DFT results

| Compound | Symmetry | Theory | Computed band gap [eV] | experiment |
|---|---|---|---|---|
| ZrNbGa | I4/mmm | r2SCAN | 0.00 | - |
| CuHg2BS4 | I-4 | HSE06 | 1.25 | - |
| Cu<sub>2</sub>CdO<sub>4</sub> | I4<sub>1</sub>/a | HSE06 | 1.75 | - |
| orpiment (arsenious sulfide) | - | HSE06 | 2.72 | band gap = 2.6 eV (monoclinic) |